Q: What does PBEsol give for the (110) surface of zircon-type ScPO4 [I41/amd] (9.3 Å slab)?
A: The mean nearest-neighbour distance is 1.644 Å, the geometric slab thickness excluding atomic radii is 8.795 Å and the minimum distance between any two atoms is 1.540 Å.

Task: estimate the PBEsol result for the (11-20) surface of SnSi2CGe2 [P3m1] (3.8 Å slab).
Answer: mean nearest-neighbour distance 2.129 Å, geometric slab thickness excluding atomic radii 2.761 Å and minimum distance between any two atoms 1.796 Å

Task: estimate the PBE+D3(BJ) result for an isolated sheet of WMoTe4 [Pmn21] (number of layers: 2).
Answer: mean nearest-neighbour distance 2.740 Å, thickness between the outermost atoms 10.98 Å and mean layer spacing 6.824 Å

Q: What does PBEsol give for the (010) surface of Au3Ag [C2/m] (5.7 Å slab)?
A: The mean nearest-neighbour distance is 2.756 Å, the geometric slab thickness excluding atomic radii is 4.171 Å and the minimum distance between any two atoms is 2.740 Å.

Q: What does PBE give for the (11-20) surface of LiNbO3-type ZnGeO3 [R3c] (10.2 Å film)?
A: The mean nearest-neighbour distance is 1.886 Å, the geometric slab thickness excluding atomic radii is 9.640 Å and the minimum distance between any two atoms is 1.766 Å.

Task: estimate the PBE result for the (100) surface of BaSrZr2O6 [I-42m] (5.9 Å film).
Answer: mean nearest-neighbour distance 2.119 Å, geometric slab thickness excluding atomic radii 4.776 Å and minimum distance between any two atoms 1.927 Å

Q: What does PBEsol give for the (0001) surface of W3Re [R-3m] (5.4 Å slab)?
A: The mean nearest-neighbour distance is 2.559 Å, the geometric slab thickness excluding atomic radii is 3.893 Å and the minimum distance between any two atoms is 2.532 Å.

Task: estimate the PBE result for the (001) surface of orthorhombic MnP [Pnma] (11.7 Å film).
Answer: mean nearest-neighbour distance 2.277 Å, geometric slab thickness excluding atomic radii 10.96 Å and minimum distance between any two atoms 2.256 Å

Q: What does PBE give for the (010) surface of fergusonite LuTaO4 [C2/c] (10.9 Å slab)?
A: The mean nearest-neighbour distance is 1.941 Å, the geometric slab thickness excluding atomic radii is 10.14 Å and the minimum distance between any two atoms is 1.870 Å.

Task: estimate the PBEsol result for the (10-10) surface of Sn3SeTe2 [P-3m1] (11.3 Å film).
Answer: mean nearest-neighbour distance 2.930 Å, geometric slab thickness excluding atomic radii 10.21 Å and minimum distance between any two atoms 2.805 Å

Task: estimate the PBEsol result for the (11-20) surface of NaLiCl2 [R-3m] (11.3 Å slab).
Answer: mean nearest-neighbour distance 2.495 Å, geometric slab thickness excluding atomic radii 9.524 Å and minimum distance between any two atoms 2.338 Å

Task: estimate the PBEsol result for the (010) surface of Sn2Ge4Se3Te3 [Cm] (18.8 Å slab).
Answer: mean nearest-neighbour distance 2.705 Å, geometric slab thickness excluding atomic radii 16.72 Å and minimum distance between any two atoms 2.504 Å